formula; symmetry; method; formation energy per atom [eV/atom]
SrGe2S5; C2; r2SCAN; -0.88
LuNiBC; P4/nmm, No. 129; r2SCAN; -0.64